First-principles data

| Formula | Method | Remark | Result |
|---|---|---|---|
| O vacancy holding two H in amorphous In-Ga oxide (In:Ga = 2:1) | HSE06 (relaxed in HSE06) | a learned potential made the glass; not checked against measurements; in r2SCAN it would probably ionise first at most sites | standard deviation of the easiest single hop's barrier height over sites, for H hopping from metal to metal in charge state 0 0.50 eV |
| missing oxygen atom in amorphous In-Ga oxide with an In-to-Ga atomic ratio of 1:5 | HISS | a learned potential made the glass; not checked against measurements | site-to-site spread (SD) of the lowest single-jump vacancy barrier, q = +2 0.52 eV |
| two hydrogen atoms substituting for one oxygen atom in a low-density amorphous InGaZnO4 model (5.24 g/cm³) | r2SCAN meta-GGA | a learned potential made the glass; not checked against measurements | standard deviation of the easiest single hop's barrier height over sites, for H hopping from metal to metal in charge state 0 0.36 eV; site-to-site standard deviation of the lowest single-hop barrier from two metal-bound H atoms to one metal-bound H and a hydroxyl group in charge state 0 0.32 eV; std. dev. over sites of the lowest activation energy Ea for forming H2 from two metal–hydrogen bonds in one step (charge 0) 0.31 eV |
| interstitial H in amorphous In-Ga-Zn oxide (In:Ga:Zn = 10:1:1) | HSE06 (relaxed in HSE06) | a learned potential made the glass; not checked against measurements | σ over sites of the lowest single-hop barrier, proton hopping to another O, charge +1 0.25 eV |
| V_O in a-In-Ga-Zn-O (In:Ga:Zn = 1:1:2) | DD-PBE0 | a learned potential made the glass; not checked against measurements | site-to-site spread (SD) of the lowest single-jump vacancy barrier, q = +2 0.29 eV |
| an O vacancy holding one H in amorphous In-Ga-Zn oxide (In:Ga:Zn = 2:1:2) | HSE06 (relaxed in HSE06) | a learned potential made the glass; not checked against measurements; in r2SCAN it would probably ionise first at some sites | site-to-site spread (SD) of the lowest single-jump barrier, metal-site H to OH, q = +1 0.31 eV |
| H interstitial in amorphous In-Zn-O (In:Zn = 1:1) | r2SCAN meta-GGA | a learned potential made the glass; not checked against measurements | σ over sites of the lowest single-hop barrier, proton hopping to another O, charge +1 0.28 eV |
| H interstitial in amorphous In-Zn-O (In:Zn = 2:1) | HISS | a learned potential made the glass; not checked against measurements | σ over sites of the lowest single-hop barrier, proton hopping to another O, charge +1 0.36 eV |
| H interstitial in amorphous In-Zn-O (In:Zn = 1:5) | HSE06 hybrid DFT | a learned potential made the glass; not checked against measurements; only 9 of 24 sites gave a value; a larger cell would probably lower r2SCAN's barrier at most sites | site-to-site spread (SD) of the lowest single-jump barrier, metal-site H to OH, q = -1 0.22 eV |
| interstitial H in a non-crystalline In-Ga-Zn mixed oxide (In:Ga:Zn = 1:1:4 by moles of metal) | HSE06 hybrid DFT | a learned potential made the glass; not checked against measurements; in r2SCAN it would probably ionise first at some sites | standard deviation of the easiest single hop's barrier height over sites, for H hopping from metal to metal in charge state -1 0.30 eV |
| an O vacancy holding one H in amorphous In-Ga-Zn oxide (In:Ga:Zn = 1:2:1) | r2SCAN meta-GGA | a learned potential made the glass; not checked against measurements; in r2SCAN it would probably ionise first at some sites | site-to-site spread (SD) of the lowest single-jump barrier, metal-site H to OH, q = +1 0.26 eV; standard deviation of the easiest single hop's barrier height over sites, for H hopping from metal to metal in charge state +1 0.45 eV |
| O vacancy that has trapped two H in amorphous In–Ga–Zn oxide of composition In:Ga:Zn = 3:1:2 | HSE06 hybrid DFT | a learned potential made the glass; not checked against measurements; in r2SCAN it would probably ionise first at some sites | standard deviation of the easiest single hop's barrier height over sites, for H hopping from metal to metal in charge state 0 0.27 eV |
| O vacancy that has trapped two H in amorphous In–Ga–Zn oxide of composition In:Ga:Zn = 2:1:1 | DD-PBE0 | a learned potential made the glass; not checked against measurements; a larger cell would probably lower r2SCAN's barrier at some sites | std. dev. over sites of the lowest activation energy Ea for forming H2 from two metal–hydrogen bonds in one step (charge 0) 0.24 eV |
| O vacancy that has trapped two H in amorphous In–Ga–Zn oxide of composition In:Ga:Zn = 4:1:1 | HSE06 hybrid DFT | a learned potential made the glass; not checked against measurements; in r2SCAN it would probably ionise first at some sites | standard deviation of the easiest single hop's barrier height over sites, for H hopping from metal to metal in charge state 0 0.29 eV |
| interstitial H in amorphous In-Ga oxide (In:Ga = 1:2) | HSE06 hybrid DFT | a learned potential made the glass; not checked against measurements; in r2SCAN it would probably ionise first at some sites | standard deviation of the easiest single hop's barrier height over sites, for H hopping from metal to metal in charge state -1 0.36 eV |
| O vacancy that has trapped two H in amorphous In–Ga–Zn oxide of composition In:Ga:Zn = 1:3:2 | HSE06 hybrid DFT | a learned potential made the glass; not checked against measurements | standard deviation of the easiest single hop's barrier height over sites, for H hopping from metal to metal in charge state 0 0.33 eV; std. dev. over sites of the lowest activation energy Ea for forming H2 from two metal–hydrogen bonds in one step (charge 0) 0.17 eV; site-to-site standard deviation of the lowest single-hop barrier from two metal-bound H atoms to one metal-bound H and a hydroxyl group in charge state 0 0.55 eV |
| one H atom captured in an O vacancy in a-InSnZnO_x (In:Sn:Zn = 3:1:2) | HSE06 hybrid DFT | a learned potential made the glass; not checked against measurements; in r2SCAN it would probably ionise first at some sites | site-to-site spread (SD) of the lowest single-jump barrier, metal-site H to OH, q = +1 0.57 eV; standard deviation of the easiest single hop's barrier height over sites, for H hopping from metal to metal in charge state +1 0.75 eV |
| interstitial H in a non-crystalline In-Ga-Zn mixed oxide (In:Ga:Zn = 3:2:1 by moles of metal) | HSE06 hybrid DFT | a learned potential made the glass; not checked against measurements; in r2SCAN it would probably ionise first at some sites | standard deviation of the easiest single hop's barrier height over sites, for H hopping from metal to metal in charge state -1 0.39 eV |
| one H atom captured in an O vacancy in a-InGaZnO_x (In:Ga:Zn = 4:2:3) | HSE06 (relaxed in HSE06) | a learned potential made the glass; not checked against measurements; in r2SCAN it would probably ionise first at some sites | site-to-site spread (SD) of the lowest single-jump barrier, metal-site H to OH, q = +1 0.21 eV; standard deviation of the easiest single hop's barrier height over sites, for H hopping from metal to metal in charge state +1 0.58 eV |
| H interstitial in amorphous Ga-Zn-O (Ga:Zn = 1:2) | HISS | a learned potential made the glass; not checked against measurements | σ over sites of the lowest single-hop barrier, proton hopping to another O, charge +1 0.24 eV |
| O vacancy holding two H in amorphous In-Ga oxide (In:Ga = 1:1) | HSE06 (relaxed in HSE06) | a learned potential made the glass; not checked against measurements | site-to-site standard deviation of the lowest single-hop barrier from two metal-bound H atoms to one metal-bound H and a hydroxyl group in charge state 0 0.14 eV; standard deviation of the easiest single hop's barrier height over sites, for H hopping from metal to metal in charge state 0 0.57 eV |